First-principles data

compound & space group & case & method & ΔE$_f$ without atomic relaxation [eV] & variation of the total magnetic moment [μB] \\
\hline
Cu$_3$Si & Pm$\bar{3}$m & neutral Cu vacancy (VCu), Cu-rich & r2SCAN & 0.84 & 0.0 \\